First-principles data

compound, space group, case, method, electron affinity [eV]
Pb2SnSeTe2, P3m1, "(11-20) surface, slab thickness = 8.9 Å", PBEsol, 3.92